Simulation summary

cubic HfCu3S4 (P-43m, no. 215)
functional: PET-OMat-S (machine-learned potential)
minimum optical phonon frequency ω_min at the Γ point (imaginary modes negative): 73.54 cm-1

hexagonal AgPdH3 (P63/mmc, no. 194)
functional: DFT-PBEsol
minimum optical phonon frequency ω_min at the Γ point (imaginary modes negative): -490.8 cm-1

Na2MgZrTe4 (P2/m)
functional: PET-OMAD-S (machine-learned potential)
minimum optical phonon frequency ω_min at the Γ point (imaginary modes negative): 36.90 cm-1

marcasite FeS2 (Pnnm), -0.75% biaxial strain in the (001) plane
functional: DFT-PBEsol
minimum optical phonon frequency ω_min at the Γ point (imaginary modes negative): 210.8 cm-1
isotropic average of the lattice thermal conductivity tensor at 300 K: 74.30 W/(m·K)
isotopically pure lattice thermal conductivity κ_pure at 300 K, averaged over x, y and z: 81.13 W/(m·K)
lab value: unstrained FeS2 (pyrite, Pa-3): thermal conductivity 38.9 W/(m K) (single crystal, 295 K)

tetragonal Sr2Mg2SiGe (P4mm, no. 99), -2.25% strain applied along the [110] axis
functional: DFT-HSE06
minimum optical phonon frequency ω_min at the Γ point (imaginary modes negative): 93.84 cm-1

AgAlSe2 (R-3m)
functional: DFT-PBEsol
minimum optical phonon frequency ω_min at the Γ point (imaginary modes negative): 58.45 cm-1

tetragonal YTiS (P4/nmm, no. 129)
functional: MACE-MPA-0 (machine-learned potential)
minimum optical phonon frequency ω_min at the Γ point (imaginary modes negative): 76.97 cm-1

Eu4Sb2O (I4/mmm)
functional: MACE-MPA-0 (machine-learned potential)
minimum optical phonon frequency ω_min at the Γ point (imaginary modes negative): 27.88 cm-1

trigonal Hg3Se2Te (P3m1, no. 156), fixed Cd3Se2Te cell
functional: DFT-r2SCAN
minimum optical phonon frequency ω_min at the Γ point (imaginary modes negative): 13.05 cm-1

monoclinic Ba3LaO4 (C2/m, no. 12), ε_biax = -1.5% in the (001) plane
functional: DFT-r2SCAN
minimum optical phonon frequency ω_min at the Γ point (imaginary modes negative): 78.71 cm-1

orthorhombic Sr2AgCd (Amm2, no. 38)
functional: DFT-PBEsol
minimum optical phonon frequency ω_min at the Γ point (imaginary modes negative): 69.21 cm-1

rhombohedral BaSrTe2 (R3m, no. 160)
functional: DFT-PBEsol
minimum optical phonon frequency ω_min at the Γ point (imaginary modes negative): 75.58 cm-1

triclinic NBrCl (P-1, no. 2), ε_biax = +1.6% in the (100) plane
functional: HSE06+D3
minimum optical phonon frequency ω_min at the Γ point (imaginary modes negative): -126.4 cm-1

W3MoS3Se5 (P3m1), +1% biaxial strain in the (0001) plane
functional: PET-OMAD-S+D3(BJ) (machine-learned potential)
minimum optical phonon frequency ω_min at the Γ point (imaginary modes negative): 21.83 cm-1

triclinic CuC2NH2Br (P-1, no. 2), ε_biax = +1.2% in the (010) plane
functional: rVV10
minimum optical phonon frequency ω_min at the Γ point (imaginary modes negative): 36.49 cm-1

triclinic Na2CdZn3AlGaS8 (P1, no. 1)
functional: MACE-MPA-0 (machine-learned potential)
minimum optical phonon frequency ω_min at the Γ point (imaginary modes negative): 55.68 cm-1